DFT-r2SCAN gives orthorhombic CdHgZnSe3 [Imm2] a formation energy of -0.59 eV/atom.